Formula & Space group & Case & Method & Remark & Result \\
\hline
beta-Si3N4 & P63/m & Mg on Si's site next to Mg on Si's site, in its lowest form at each charge & HSE06 hybrid DFT & the pair may not be bound; the supercell may bias an open shell's anisotropy; not checked against measurements & ε(-2/-3) − E_VBM at ΔV/V = -1.5% (hydrostatic) 2.470 eV; ε(-2/-3) − E_VBM at ΔV/V = +1.5% (hydrostatic) 2.240 eV; thermodynamic transition level ε(-2/-3) relative to the valence band maximum under -2% biaxial strain in the (001) plane 2.397 eV; thermodynamic transition level ε(-2/-3) relative to the valence band maximum under +2% biaxial strain in the (001) plane 2.379 eV; Fermi level above E_V at which the stable charge state changes between -2 and -3, for the lowest-energy defect orientation at -1% strain under uniaxial stress along [100] 2.353 eV; Fermi level above E_V at which the stable charge state changes between -2 and -3, for the lowest-energy defect orientation at +1% strain under uniaxial stress along [100] 2.340 eV \\
wurtzite AlN & - & substitutional carbon on the nitrogen site complexed with substitutional zinc on the aluminum site (CN–ZnAl), in its lowest form at each charge & HSE06 hybrid DFT & the pair may not be bound; not checked against measurements & ε(-1/-2) − E_VBM at ΔV/V = -1.5% (hydrostatic) 2.958 eV; ε(-1/-2) − E_VBM at ΔV/V = +1.5% (hydrostatic) 2.912 eV; thermodynamic transition level ε(-1/-2) relative to the valence band maximum under -2% biaxial strain in the (001) plane 3.090 eV; thermodynamic transition level ε(-1/-2) relative to the valence band maximum under +2% biaxial strain in the (001) plane 2.713 eV; ε(-1/-2) − E_VBM under [100] uniaxial stress at -1% strain 2.972 eV; ε(-1/-2) − E_VBM under [100] uniaxial stress at +1% strain 2.898 eV \\
beta-Ga2O3 & C2/m & substitutional nitrogen on the oxygen site complexed with substitutional tin on the gallium site (NO–SnGa), in its lowest form at each charge & HSE06 hybrid DFT & the pair may not be bound; the supercell may bias an open shell's anisotropy; not checked against measurements & ε(+2/+1) − E_VBM at ΔV/V = -1.5% (hydrostatic) 1.145 eV; ε(+2/+1) − E_VBM at ΔV/V = +1.5% (hydrostatic) 1.198 eV; thermodynamic transition level ε(+2/+1) relative to the valence band maximum under -2% biaxial strain in the (001) plane 0.860 eV; thermodynamic transition level ε(+2/+1) relative to the valence band maximum under +2% biaxial strain in the (001) plane 1.346 eV; ε(+2/+1) − E_VBM under [100] uniaxial stress at -1% strain 1.077 eV; ε(+2/+1) − E_VBM under [100] uniaxial stress at +1% strain 1.261 eV \\
HfSiO4 & I41/amd & B on Si's site next to P on Si's site, in its lowest form at each charge & HSE06 hybrid DFT & the pair may not be bound; not checked against measurements & ε(0/-2) − E_VBM at ΔV/V = -1.5% (hydrostatic) 6.078 eV; ε(0/-2) − E_VBM at ΔV/V = +1.5% (hydrostatic) 5.910 eV; thermodynamic transition level ε(0/-2) relative to the valence band maximum under -2% biaxial strain in the (001) plane 6.026 eV; thermodynamic transition level ε(0/-2) relative to the valence band maximum under +2% biaxial strain in the (001) plane 5.951 eV; Fermi level above E_V at which the stable charge state changes between 0 and -2, for the lowest-energy defect orientation at -1% strain under uniaxial stress along [100] 6.001 eV; Fermi level above E_V at which the stable charge state changes between 0 and -2, for the lowest-energy defect orientation at +1% strain under uniaxial stress along [100] 5.990 eV \\